DFT results

CF₂O* on Ru(0001) / detailed balance with unit sticking on r2SCAN+rVV10//rev-vdW-DF2 (remark: the same calculation in rev-vdW-DF2 missed its lab check on binding energies; some starts fell apart, so it may be short-lived) / base-10 logarithm of the desorption rate constant in s⁻¹ at 200 °C: 5.5 / base-10 logarithm of the desorption rate constant in s⁻¹ at 300 °C: 7.5 / base-10 logarithm of the desorption rate constant in s⁻¹ at 400 °C: 8.9
TiF₃(ads) on Si-terminated TiSi₂(111), C54 phase / detailed balance with unit sticking on RPBE//rev-vdW-DF2 (remark: the same calculation in rev-vdW-DF2 missed its lab check on binding energies) / base-10 logarithm of the desorption rate constant in s⁻¹ at 200 °C: 5.2 / base-10 logarithm of the desorption rate constant in s⁻¹ at 300 °C: 7.1 / base-10 logarithm of the desorption rate constant in s⁻¹ at 400 °C: 8.4
C₂H₄(ads) on Al₃Sc(111) with Al/Sc termination / detailed balance with unit sticking on r2SCAN+rVV10//rev-vdW-DF2 (remark: the same calculation in rev-vdW-DF2 missed its lab check on binding energies) / base-10 logarithm of the desorption rate constant in s⁻¹ at 200 °C: 4.9 / base-10 logarithm of the desorption rate constant in s⁻¹ at 300 °C: 6.9 / base-10 logarithm of the desorption rate constant in s⁻¹ at 400 °C: 8.3
AlCpCl2 adsorbed on Al-terminated RuAl(100) / detailed balance with unit sticking on RPBE//rev-vdW-DF2 (remark: the same calculation in rev-vdW-DF2 missed its lab check on binding energies) / base-10 logarithm of the desorption rate constant in s⁻¹ at 200 °C: 5.2 / base-10 logarithm of the desorption rate constant in s⁻¹ at 300 °C: 7.4 / base-10 logarithm of the desorption rate constant in s⁻¹ at 400 °C: 8.9
HI* on Ni(111) / detailed balance with unit sticking on r2SCAN+rVV10//rev-vdW-DF2 (remark: the same calculation in rev-vdW-DF2 missed its lab check on binding energies; some starts fell apart, so it may be short-lived) / base-10 logarithm of the desorption rate constant in s⁻¹ at 200 °C: 8.1 / base-10 logarithm of the desorption rate constant in s⁻¹ at 300 °C: 9.2 / base-10 logarithm of the desorption rate constant in s⁻¹ at 400 °C: 10.0
BH2OC(CH3)(CHC(CH3)(O)) adsorbed on Rh(211) / detailed balance with unit sticking on rev-vdW-DF2 (remark: this method missed its lab check on binding energies; some starts fell apart, so it may be short-lived) / base-10 logarithm of the desorption rate constant in s⁻¹ at 200 °C: -9.9 / base-10 logarithm of the desorption rate constant in s⁻¹ at 300 °C: -4.8 / base-10 logarithm of the desorption rate constant in s⁻¹ at 400 °C: -1.4
Hhfac adsorbed on Ir(211), Hhfac: hexafluoroacetylacetone (enol) / detailed balance with unit sticking on rev-vdW-DF2 (remark: this method missed its lab check on binding energies) / base-10 logarithm of the desorption rate constant in s⁻¹ at 200 °C: -6.1 / base-10 logarithm of the desorption rate constant in s⁻¹ at 300 °C: -1.8 / base-10 logarithm of the desorption rate constant in s⁻¹ at 400 °C: 1.3
SiCl₃CH₃ adspecies on the Si termination of CoSi₂(111) / detailed balance with unit sticking on optB88-vdW//rev-vdW-DF2 (remark: the same calculation in rev-vdW-DF2 missed its lab check on binding energies) / base-10 logarithm of the desorption rate constant in s⁻¹ at 200 °C: 11.1 / base-10 logarithm of the desorption rate constant in s⁻¹ at 300 °C: 11.9 / base-10 logarithm of the desorption rate constant in s⁻¹ at 400 °C: 12.4
AlBr2Cl adsorbed on Al-terminated Al3Ta(110) / detailed balance with unit sticking on rev-vdW-DF2 (remark: this method missed its lab check on binding energies) / base-10 logarithm of the desorption rate constant in s⁻¹ at 200 °C: -7.6 / base-10 logarithm of the desorption rate constant in s⁻¹ at 300 °C: -3.3 / base-10 logarithm of the desorption rate constant in s⁻¹ at 400 °C: -0.4
N₂(ads) on RhAl(110) with Al/Rh termination / detailed balance with unit sticking on optB88-vdW//rev-vdW-DF2 (remark: the same calculation in rev-vdW-DF2 missed its lab check on binding energies) / base-10 logarithm of the desorption rate constant in s⁻¹ at 200 °C: 10.2 / base-10 logarithm of the desorption rate constant in s⁻¹ at 300 °C: 11.1 / base-10 logarithm of the desorption rate constant in s⁻¹ at 400 °C: 11.6
atomic Cl adsorbate on the Si termination of IrSi(011) (b < a < c) / detailed balance with unit sticking on RPBE//rev-vdW-DF2 (remark: the same calculation in rev-vdW-DF2 missed its lab check on binding energies) / base-10 logarithm of the desorption rate constant in s⁻¹ at 200 °C: -20.5 / base-10 logarithm of the desorption rate constant in s⁻¹ at 300 °C: -14.5 / base-10 logarithm of the desorption rate constant in s⁻¹ at 400 °C: -10.2
MoOI2 adsorbed on Si-terminated hexagonal MoSi2(10-11) / detailed balance with unit sticking on optB88-vdW//rev-vdW-DF2 (remark: the same calculation in rev-vdW-DF2 missed its lab check on binding energies) / base-10 logarithm of the desorption rate constant in s⁻¹ at 200 °C: -29.8 / base-10 logarithm of the desorption rate constant in s⁻¹ at 300 °C: -21.3 / base-10 logarithm of the desorption rate constant in s⁻¹ at 400 °C: -15.3